First-principles data

At the r2SCAN with half a core hole level, an O atom (neighbours Zn at 1.98 Å (which has 4 O), In at 2.11 Å (6 O), In at 2.13 Å (6 O), Zn at 2.19 Å (5 O)) in reduced-density amorphous InGaZnO4 (ρ = 5.53 g cm⁻³) (quenched sample no. 1, free of defects, convolved with a 1 eV broadening function, energies calibrated on the observed peak of ZnO) (remark: not checked against measurements; a learned potential made the glass) shows an O K-edge XAS peak cross-section (1st of 3 peaks) of 0.77 Mb, a X-ray absorption cross-section σ at the 2nd of 3 O K-edge peaks of 0.74 Mb and an O K-edge XANES intensity at the top of peak 3 of 3 (as a cross section) of 1.29 Mb.